First-principles data

We ran r2SCAN ΔSCF on r2SCAN+rVV10 geometries on a Hf atom (in C10H10ClHf; bonded to 10 C and Cl, and to O of the surface) of the adsorbed product of the step O-H* + HfCp2Cl2 → O-Hf(C5H5)2Cl* + HCl on monoclinic HfO₂(1̄11) hydroxylated to 2.3 bridged and 2.3 terminal OH groups/nm² (surface coverage 0.76 nm⁻²) (remark: not checked against measurements; the product may have lower forms; less sure for a transition metal in a compound) and found that its core-level Hf 4f7/2 binding-energy shift (relative to Hf bonded to 2 Cl and 10 C in gaseous HfCp2Cl2) is -0.78 eV, its initial-state part of the Hf 4f7/2 shift (relative to Hf bonded to 2 Cl and 10 C in gaseous HfCp2Cl2) is 0.08 eV and its final-state (screening) part of the Hf 4f7/2 shift (relative to Hf bonded to 2 Cl and 10 C in gaseous HfCp2Cl2) is -0.86 eV.

We ran r2SCAN ΔSCF on r2SCAN+rVV10 geometries on a Hf atom (in C13H17HfO; bonded to O and 10 C, and to 2 Ru of the surface) of reacted Hf(MeCp)2Me(OMe) (split into C13H17HfO (on Ru) and CH3 (on Ru)) on pristine ruthenium (0001) substrate (surface coverage 0.63 nm⁻²) (remark: not checked against measurements; other products may be lower; less sure for a transition metal in a compound) and found that its core-level Hf 4f7/2 binding-energy shift (relative to Hf bonded to O and 11 C in gaseous Hf(MeCp)2Me(OMe), after adding the adsorbate-free surface's work function) is -0.01 eV, its initial-state part of the Hf 4f7/2 shift (relative to Hf bonded to O and 11 C in gaseous Hf(MeCp)2Me(OMe), after adding the adsorbate-free surface's work function) is 2.37 eV and its final-state (screening) part of the Hf 4f7/2 shift (relative to Hf bonded to O and 11 C in gaseous Hf(MeCp)2Me(OMe), after adding the adsorbate-free surface's work function) is -2.38 eV.

We ran r2SCAN ΔSCF on r2SCAN+rVV10 geometries on a Hf atom (in Cl3Hf; bonded to 3 Cl, and to 4 Si and 3 Co of the surface) of reacted HfCl4 (split into Cl3Hf (on Co and Si) and Cl (on Co and Si)) on clean CoSi₂(111) with the surface stacking sequence Si/Co/Si (surface coverage 0.91 nm⁻²) (remark: not checked against measurements; other products may be lower; less sure for a transition metal in a compound) and found that its core-level Hf 4f7/2 binding-energy shift (relative to Hf bonded to 4 Cl in gaseous HfCl4, after adding the adsorbate-free surface's work function) is -3.34 eV, its initial-state part of the Hf 4f7/2 shift (relative to Hf bonded to 4 Cl in gaseous HfCl4, after adding the adsorbate-free surface's work function) is -0.24 eV and its final-state (screening) part of the Hf 4f7/2 shift (relative to Hf bonded to 4 Cl in gaseous HfCl4, after adding the adsorbate-free surface's work function) is -3.10 eV.

When a Hf atom (in CH3Cl2HfO; bonded to O and 2 Cl, and to 2 O of the surface) of the adsorbed product of the step O-HfCl3* + MeOH → O-HfCl2(OMe)* + HCl (earlier: HfCl4 binds at O-H and loses Cl as HCl) on α-cristobalite SiO2(101) with 4.9 single silanols per nm² (coverage 0.61 per nm²) is calculated with HSE06 ΔSCF on r2SCAN+rVV10 geometries (remark: not checked against measurements; the product may have lower forms; less sure for a transition metal in a compound), the core-level Hf 4f7/2 binding-energy shift (relative to Hf bonded to 4 Cl in gaseous HfCl4) is -1.43 eV.

We ran r2SCAN ΔSCF on r2SCAN+rVV10 geometries on a Hf atom (in Cl3Hf; bonded to 3 Cl, and to 3 Pt of the surface) of the adsorbed product of the step HfCl4 → HfCl3* + Cl* on pristine platinum (111) substrate (surface coverage 0.94 nm⁻²) (remark: not checked against measurements; the program warned about the relaxation's electronic state; the product may have lower forms; less sure for a transition metal in a compound) and found that its core-level Hf 4f7/2 binding-energy shift (relative to Hf bonded to 4 Cl in gaseous HfCl4, after adding the adsorbate-free surface's work function) is -2.86 eV, its initial-state part of the Hf 4f7/2 shift (relative to Hf bonded to 4 Cl in gaseous HfCl4, after adding the adsorbate-free surface's work function) is -0.28 eV and its final-state (screening) part of the Hf 4f7/2 shift (relative to Hf bonded to 4 Cl in gaseous HfCl4, after adding the adsorbate-free surface's work function) is -2.58 eV.

We ran PBEsol ΔSCF on r2SCAN+rVV10 geometries on a Hf atom (in Cl3Hf; bonded to 3 Cl, and to 3 O of the surface) of the adsorbed product of the step O-H* + HfCl4 → O-HfCl3* + HCl on OH-terminated α-Al₂O₃(11̄02) with terminal and bridging OH densities of 4.1 and 4.1 nm⁻², respectively (surface coverage 0.82 nm⁻²) (remark: not checked against measurements; the product may have lower forms; less sure for a transition metal in a compound) and found that its core-level Hf 4f7/2 binding-energy shift (relative to Hf bonded to 4 Cl in gaseous HfCl4) is -1.83 eV.

We ran HSE06 ΔSCF on r2SCAN+rVV10 geometries on a Hf atom (in C11H24HfN3; bonded to 3 N and 5 C, and to O of the surface) of reacted HfCp(NMe2)3 (turned into C11H24HfN3 (with H from the slab, on O)) on OH-terminated m-ZrO₂(1̄11) (4.5 bridging OH nm⁻²) (surface coverage 0.75 nm⁻²) (remark: not checked against measurements; other products may be lower; less sure for a transition metal in a compound) and found that its core-level Hf 4f7/2 binding-energy shift (relative to Hf bonded to 3 N and 5 C in gaseous HfCp(NMe2)3) is 0.09 eV.

When a Hf atom (bonded to 4 O, and to N of the surface) of intact adsorbed Hf(OiPr)4 on β-Si₃N₄(0001) (6.0 NH₂/nm², 6.0 NH/nm²) (surface coverage 0.67 nm⁻²) is calculated with r2SCAN ΔSCF on r2SCAN+rVV10 geometries (remark: not checked against measurements; less sure for a transition metal in a compound), the core-level Hf 4f7/2 binding-energy shift (relative to Hf bonded to 4 O in gaseous Hf(OiPr)4) is -1.15 eV, the initial-state part of the Hf 4f7/2 shift (relative to Hf bonded to 4 O in gaseous Hf(OiPr)4) is -0.28 eV and the final-state (screening) part of the Hf 4f7/2 shift (relative to Hf bonded to 4 O in gaseous Hf(OiPr)4) is -0.87 eV.

We ran RPBE ΔSCF on r2SCAN+rVV10 geometries on a Hf atom (in C8H23HfN4; bonded to 4 N) of reacted Hf(NMe2)4 (split into C8H23HfN4 (on W) and H (on W)) on bare W(110) (coverage 0.88 per nm²) (remark: not checked against measurements; other products may be lower; less sure for a transition metal in a compound) and found that its core-level Hf 4f7/2 binding-energy shift (relative to Hf bonded to 4 N in gaseous Hf(NMe2)4, after adding the adsorbate-free surface's work function) is -0.27 eV.

When a Hf atom (bonded to 4 O, and to O of the surface) of intact adsorbed Hf(OMe)4 on Si(100)-(2×1) with one OH and one H coadsorbed on each dimer in a non-alternating arrangement along the row (surface coverage 0.85 nm⁻²) is calculated with HSE06 ΔSCF on r2SCAN+rVV10 geometries (remark: not checked against measurements; less sure for a transition metal in a compound), the core-level Hf 4f7/2 binding-energy shift (relative to Hf bonded to 4 O in gaseous Hf(OMe)4) is -0.56 eV.

We ran r2SCAN ΔSCF on r2SCAN+rVV10 geometries on a Hf atom (bonded to 4 I, and to O of the surface) of intact adsorbed HfI4 on (111) face of TiN with a full O adlayer, one-third H-capped, occupying the positions of the missing next N layer (surface coverage 1.08 nm⁻²) (remark: not checked against measurements; an idealized termination; less sure for a transition metal in a compound) and found that its core-level Hf 4f7/2 binding-energy shift (relative to Hf bonded to 4 I in gaseous HfI4, after adding the adsorbate-free surface's work function) is -3.15 eV, its initial-state part of the Hf 4f7/2 shift (relative to Hf bonded to 4 I in gaseous HfI4, after adding the adsorbate-free surface's work function) is -1.42 eV and its final-state (screening) part of the Hf 4f7/2 shift (relative to Hf bonded to 4 I in gaseous HfI4, after adding the adsorbate-free surface's work function) is -1.73 eV.

When a Hf atom (in H4HfN2; bonded to 2 N, and to 3 N of the surface) of the adsorbed product of the step N-H* + N-Hf(NH2)3* → (N)2Hf(NH2)2* + NH3 (earlier: HfCl4 binds at N-H and loses Cl as HCl, then NH3 replaces the grafted group's Cl with NH2, releasing HCl (three times)) on AlN(101̄0) with one NH₂ on each surface Al atom and one H on each surface N atom (surface coverage 1.08 nm⁻²) is calculated with r2SCAN ΔSCF on r2SCAN+rVV10 geometries (remark: not checked against measurements; the product may have lower forms; less sure for a transition metal in a compound), the core-level Hf 4f7/2 binding-energy shift (relative to Hf bonded to 4 Cl in gaseous HfCl4) is -4.14 eV, the initial-state part of the Hf 4f7/2 shift (relative to Hf bonded to 4 Cl in gaseous HfCl4) is -3.07 eV and the final-state (screening) part of the Hf 4f7/2 shift (relative to Hf bonded to 4 Cl in gaseous HfCl4) is -1.07 eV.